Calculated properties

| Compound | Space group | Functional | Remark | top zone-centre optical mode [cm⁻¹] |
|---|---|---|---|---|
| Ta5W3 | P4/mmm | DFT-r2SCAN | without LO-TO splitting | 190 |
| Ag2ZnNiF6 | #2 | r2SCAN+U | without LO-TO splitting | 518 |
| NiTeO4 | #74 | r2SCAN+U | without LO-TO splitting | 707 |
| LuTa3O9 | #11 | DFT-r2SCAN | has imaginary modes; without LO-TO splitting | 960 |
| CuGeON | Pmc21 | DFT-r2SCAN | without LO-TO splitting | 903 |
| Zr2Ni2GaBi | #122 | DFT-r2SCAN | without LO-TO splitting | 242 |
| UO2Br | Cmcm | r2SCAN+rVV10 | without LO-TO splitting | 600 |
| Sr3BiAlO6 | #14 | DFT-r2SCAN | without LO-TO splitting | 770 |